Calculated properties

thermal atomic layer deposition of Pt on Pt(111) using Pt(CH₃)₂(cod) followed by O₃ and then H₂, doses: 10 Pa for 2 s then 100 Pa for 10 s then 100 Pa for 10 s, with 5 s purges, cod: 1,5-cyclooctadiene / a mean-field microkinetic model on RPBE//rev-vdW-DF2 (worse than guessing on published processes) (remark: this model missed its lab check; the precursor already loosens a ligand as it lands; the model has no sink for the precursor's carbon, so any that stays limits growth; etching; that may be false, as this functional puts deposition too far uphill; etching may be this functional's error) / net Pt growth per cycle at 400 °C -6.2e+06 atoms/nm²